Simulation summary

Within HSE06 on r2SCAN geometries, a Ga atom (bonded to 4 O; 3.74 Å from the defect) at interstitial H (charge -1; as a hydroxyl; nearest metals Ga at 2.6 Å, Ga at 2.6 Å, Zn at 3.1 Å, Zn at 3.1 Å and Zn at 3.2 Å) in melt-quenched amorphous InGaZnO4 (quench rate 3 K/ps) (remark: such values missed their lab check; a learned potential made the glass; metals trap two of the electrons, and in HSE06 such forms are almost never as stable as charge +1; includes a lasting rearrangement of the glass) is found to have a ⁷¹Ga quadrupolar coupling constant C_Q of 12.4 MHz.